First-principles data

rock-salt YBi by GGA-PBE → volume 31.7 Å³/atom